DFT results

orthorhombic V-Ir-Zn compound VIr2Zn2 [Cmmm, #65], 193Ir Mössbauer spectrum by r2SCAN meta-GGA → chemical isomer shift of Ir relative to iridium metal 0.59 mm/s
trigonal lanthanum iridium fluoride LaIrF6 [P-31c, #163], 193Ir Mössbauer spectrum by r2SCAN meta-GGA → chemical isomer shift of Ir relative to iridium metal -3.16 mm/s
orthorhombic Ti-Ir-Au compound TiIrAu [Cmcm, #63], 193Ir Mössbauer spectrum by r2SCAN meta-GGA → chemical isomer shift of Ir relative to iridium metal 0.84 mm/s
CoIrAl2 [Fm-3m], 193Ir Mössbauer spectrum by r2SCAN meta-GGA → chemical isomer shift of Ir relative to iridium metal 0.50 mm/s
orthorhombic Sr-Ir-Al compound SrIrAl [Pbcm, #57], 193Ir Mössbauer spectrum by r2SCAN meta-GGA → chemical isomer shift of Ir relative to iridium metal 1.11 mm/s
orthorhombic La-Ir-Pd compound La6IrPd5 [Immm, #71], 193Ir Mössbauer spectrum by r2SCAN meta-GGA → chemical isomer shift of Ir relative to iridium metal 2.55 mm/s
tetragonal calcium rhodium iridium antimonide Ca2Rh3IrSb4 [P-4m2, #115], 193Ir Mössbauer spectrum by r2SCAN meta-GGA → chemical isomer shift of Ir relative to iridium metal -0.96 mm/s
orthorhombic La-Ru-Ir-In compound La2RuIrIn4 [Amm2, #38], 193Ir Mössbauer spectrum by r2SCAN meta-GGA → chemical isomer shift of Ir relative to iridium metal 0.40 mm/s
trigonal Ni-Ir compound NiIr2 [P-3m1, #164], 193Ir Mössbauer spectrum by r2SCAN meta-GGA → chemical isomer shift of Ir relative to iridium metal 0.39 mm/s
LaYIr2Ga2 [P-3m1], 193Ir Mössbauer spectrum by r2SCAN meta-GGA → chemical isomer shift of Ir relative to iridium metal 1.18 mm/s
EuIr2 [Fd-3m], 193Ir Mössbauer spectrum by r2SCAN meta-GGA → chemical isomer shift of Ir relative to iridium metal 1.25 mm/s
orthorhombic Hf3NiIr2Ga2Al [Amm2, #38], 193Ir Mössbauer spectrum by r2SCAN meta-GGA → chemical isomer shift of Ir relative to iridium metal 1.37 mm/s
trigonal Rh-Ir-Pd compound RhIrPd [P-3m1, #164], 193Ir Mössbauer spectrum by r2SCAN meta-GGA → chemical isomer shift of Ir relative to iridium metal 0.26 mm/s
orthorhombic Ni-Ir-Zn compound NiIr2Zn3 [Cmmm, #65], 193Ir Mössbauer spectrum by r2SCAN meta-GGA → chemical isomer shift of Ir relative to iridium metal -1.06 mm/s
monoclinic Ba-Ir-Ag compound Ba6IrAg3 [P21/c, #14], 193Ir Mössbauer spectrum by r2SCAN meta-GGA → chemical isomer shift of Ir relative to iridium metal 3.28 mm/s
triclinic Rh-Ir-Cu compound Rh3IrCu [P-1, #2], 193Ir Mössbauer spectrum by r2SCAN meta-GGA → chemical isomer shift of Ir relative to iridium metal 0.76 mm/s